Compound  Space group  Functional  Remark  CdZn2STe2–HgZn2STe2 mixing energy (I-4m2 endmembers as reference) [meV per atom]
CdHgZn4S2Te4  C222, No. 21  r2SCAN+D3(BJ)  doubtful: it includes the strain energy of another functional's geometry  -0.013